Computed values

Compound & Symmetry & Theory & Bulk modulus B$_0$ [GPa] \\
\hline
Ti4MoRh3 & I4/mmm & r²SCAN & 204 \\
LiNdGe$_2$ & Pnma & r²SCAN & 62 \\
Ba$_6$Pd$_2$Au & C2/m & r2SCAN+rVV10 & 13 \\
CaRh6GeAs3 & P-6m2 & r²SCAN & 186 \\
MgMn$_3$CrO$_8$ & Cm & r2SCAN+U & 140 \\
Y6NiSn2 & P-62m & r²SCAN & 62 \\
Pb$_2$PdCl$_6$ & P2$_1$/c & r2SCAN+rVV10 & 32 \\
Li$_6$Be$_3$(BO$_3$)$_4$ & P$\bar{1}$ & r²SCAN & 102 \\
Zr$_4$SiC$_2$ & Cmcm & r²SCAN & 168 \\
La$_3$Cu$_3$As$_4$ & I$\bar{4}$3d & r²SCAN & 83 \\
FeGa4Al & I4/mcm & r²SCAN & 87 \\
AgPt$_3$O$_6$ & Cmmm & r²SCAN & 215 \\
ScBC & P6$_3$/mmc & r²SCAN & 231 \\
ordered Pd$_3$In$_{0.75}$Al$_{0.25}$ & P4/mmm & r²SCAN & 165 \\
TlDyS$_2$ & R$\bar{3}$m & r2SCAN+rVV10 & 54 \\
YPd$_2$Ga$_3$ & P6/mmm & r²SCAN & 124 \\
Y$_2$RuGa$_2$ & C2/m & r²SCAN & 86 \\
Sc6Ni5Pd & Cmmm & r²SCAN & 117 \\
ordered Hf$_{0.5}$Ti$_{0.5}$SiAs & P4mm & r²SCAN & 132 \\
MnPt$_2$ & Cmcm & r²SCAN & 202 \\
CuSeO4 & P21/m & r²SCAN & 60 \\
SrAu$_3$Bi$_3$ & P6$_3$/m & r2SCAN+rVV10 & 56 \\
ZnSn$_2$F$_6$ & P2$_1$/c & r²SCAN & 11 \\
La10Sn3Bi3 & P-62m & r²SCAN & 49 \\
SrLa$_5$ & P4/mmm & r²SCAN & 20 \\
Sc$_2$CoZn$_3$ & R$\bar{3}$m & r²SCAN & 100 \\
Ca$_3$YGa$_4$ & P4/mmm & r²SCAN & 47 \\
Ba$_2$PtBi$_2$ & C2/m & r2SCAN+rVV10 & 40 \\
Ba$_3$Mg$_2$In$_9$ & Immm & r²SCAN & 38 \\
MgNi$_6$P$_4$ & P$\bar{6}$m2 & r²SCAN & 181 \\
Sr$_3$Cu$_4$Si$_2$ & C2/m & r²SCAN & 55 \\
NiRhIr & Imm2 & r²SCAN & 297 \\